Simulation summary

* Fe2Pd8Au, (001) slab, film thickness ~12 Å, plane indexed on the ordered lattice, Cu replacing the outermost Pd atoms: DFT (PBEsol) density of states N(E) averaged over approximately EF ± 0.2 eV 0.684 states/eV per atom, spin polarization P close to the Fermi level -51.06 %, maximum local spin moment 3.353 μB
* (001) orthorhombic MoPt2 surface [Immm], film thickness 4.1 Å: DFT (PBEsol) density of states N(E) averaged over approximately EF ± 0.2 eV 1.958 states/eV per atom
* (110) cubic MgZrPd2 surface [Fm-3m], film thickness 11.4 Å: HSE06 hybrid DFT density of states N(E) averaged over approximately EF ± 0.2 eV 0.560 states/eV per atom
* (11-20) hexagonal aluminum diboride surface [P6/mmm], film thickness 6.0 Å: DFT (PBEsol) density of states N(E) averaged over approximately EF ± 0.2 eV 0.244 states/eV per atom
* (100) tetragonal Ba8La surface [I4/mmm], film thickness 6.3 Å: r²SCAN+SOC density of states N(E) averaged over approximately EF ± 0.2 eV 2.112 states/eV per atom
* Hf2In5, (100) slab, approximately 10 Å thick: DFT-LDA density of states N(E) averaged over approximately EF ± 0.2 eV 0.762 states/eV per atom
* (001) orthorhombic VPt5Ni6 surface [Immm], film thickness 11.3 Å: HSE06 hybrid DFT density of states N(E) averaged over approximately EF ± 0.2 eV 0.772 states/eV per atom
* (11-20) rhombohedral CoAuSn6 surface [R-3], film thickness 12.6 Å: HSEsol density of states N(E) averaged over approximately EF ± 0.2 eV 0.399 states/eV per atom
* W2Al5 [P4/mbm], (100) surface, 4.6 Å film: HSE06 hybrid DFT density of states N(E) averaged over approximately EF ± 0.2 eV 0.434 states/eV per atom
* (100) tetragonal Ag3Cu surface [P4/nmm], film thickness 4.3 Å: HSE06 hybrid DFT density of states N(E) averaged over approximately EF ± 0.2 eV 0.254 states/eV per atom
* PtAuGa2, (110) film, about 9 Å thick (on the ordered crystal's own axes): MS1 density of states N(E) averaged over approximately EF ± 0.2 eV 0.314 states/eV per atom
* trigonal Sc2AuGa3 [P3m1]: r²SCAN-L density of states N(E) averaged over approximately EF ± 0.2 eV 0.243 states/eV per atom
* (001) orthorhombic TaNb5Mo6 surface [Immm], film thickness 20.3 Å: DFT (PBEsol) density of states N(E) averaged over approximately EF ± 0.2 eV 0.724 states/eV per atom
* Pt3Au2Cu4 [C2/m], (100) surface, 16.0 Å film: HSE06 hybrid DFT density of states N(E) averaged over approximately EF ± 0.2 eV 0.270 states/eV per atom
* Sc2Ge [P4/nmm], (100) surface, 10.1 Å film: r²SCAN+rVV10 density of states N(E) averaged over approximately EF ± 0.2 eV 0.878 states/eV per atom
* MoVS3Se [Pm], sheet, 1 layer: rVV10 density of states N(E) averaged over approximately EF ± 0.2 eV 0.655 states/eV per atom
* monoclinic TiAlV2C4 [C2/m]: HSEsol density of states N(E) averaged over approximately EF ± 0.2 eV 0.212 states/eV per atom
* trigonal TaNbAgS4 [P3m1], isolated sheet, 1 ML: DFT-LDA density of states N(E) averaged over approximately EF ± 0.2 eV 0.387 states/eV per atom
* (11-20) rhombohedral CaAu2Al surface [R-3m], film thickness 8.9 Å: PBEsol+D3(BJ) (remark: doubtful) density of states N(E) averaged over approximately EF ± 0.2 eV 0.640 states/eV per atom
* (10-10) trigonal Zr2Pd4ZnAl surface [P-3m1], film thickness 11.1 Å: HSE06 hybrid DFT density of states N(E) averaged over approximately EF ± 0.2 eV 0.440 states/eV per atom
* (100) tetragonal WPd8 surface [I4/mmm], film thickness 8.2 Å: SG4 density of states N(E) averaged over approximately EF ± 0.2 eV 1.129 states/eV per atom
* monoclinic BaPtAuBiSb [P2_1/m]: HSE06 hybrid DFT density of states N(E) averaged over approximately EF ± 0.2 eV 0.307 states/eV per atom
* (110) orthorhombic PtAuAg2 surface [Pmm2], film thickness 9.2 Å: vdW-DF-cx (remark: doubtful) density of states N(E) averaged over approximately EF ± 0.2 eV 0.376 states/eV per atom
* rhombohedral copper peroxide [R-3m], isolated sheet, 1 ML: PBEsol+D3(BJ) density of states N(E) averaged over approximately EF ± 0.2 eV 1.650 states/eV per atom